Compound; Symmetry; Case; Functional; Remark; Result
CuAl2PSe2; I-4m2, tetragonal; -; HSE06 hybrid DFT; -; theoretical lowest direct band-gap energy E_dir 2.078 eV
NaGeP; R3m, rhombohedral; -; PET-OMat-S (machine-learned potential); -; "isotropic shear modulus μ (Hill approximation) 24.65 GPa; Young's modulus E in the Hill approximation 60.75 GPa; second-order elastic constant C11 96.21 GPa; second-order elastic constant C12 17.60 GPa; second-order elastic constant C13 15.78 GPa; second-order elastic constant C33 58.85 GPa"
ordered MnClBr0.5I0.5; R3m, rhombohedral; under uniaxial strain of +1% in the [0001] direction, other dimensions fixed; r2SCAN+rVV10; -; "hole conductivity effective mass (directional harmonic mean) 0.644 m₀; maximum atom-resolved spin moment 4.537 μ_B; strain energy 0.117 meV/atom; σ (uniaxial, tension positive) 0.233 GPa"
TiGeO4; I-4, tetragonal; -; DD-RSH-CAM; -; theoretical lowest direct band-gap energy E_dir 9.424 eV
ordered Ga0.2In0.8As0.2Sb0.8; R3m, rhombohedral; uniaxial strain ε = +0.5% along [0001]; r2SCAN meta-GGA; -; "N(E) within ~0.2 eV of E_F 0.058 states/eV per atom; strain energy 0.191 meV/atom; σ (uniaxial, tension positive) 0.393 GPa"
SbPOCl8; Pnma; at 0.5 GPa; HSE06+D3(BJ); -; theoretical VBM–CBM gap 3.37 eV
Pb5ZnS3Te3; P3m1, trigonal; -; r2SCAN meta-GGA; -; E_form -0.51 eV atom⁻¹
Ba2IrN6; Fm-3m, cubic; cell parameters taken from Ba2IrO6; DFT (PBEsol); -; theoretical VBM–CBM gap 0.00 eV
Au2CuSn4; C2/m, monoclinic; P = 1 GPa; r2SCAN meta-GGA; -; "lattice parameter a 12.73 Å; b-axis length 4.167 Å; c-axis lattice parameter 7.047 Å; ρ 9.946 g cm⁻³; average distance from each atom to its closest neighbor 2.688 Å; minimum first-shell distance around Sn 2.697 Å"
MgGaAlS3Se; P1; -; SOGGA; -; volume 22.2 Å^3/atom
NdIrSb; I41md, tetragonal; -; DFT (PBEsol); -; "ρ 10.82 g cm⁻³; average distance from each atom to its closest neighbor 2.740 Å; lattice parameter a 4.108 Å; c-axis lattice parameter 16.67 Å; mean distance d_avg of the 3 nearest atoms from the Sb site 2.591 Å"
Sr6Pt2Au; P-31m, trigonal; -; WC; doubtful: it includes the strain energy of another functional's geometry; E_form -0.58 eV atom⁻¹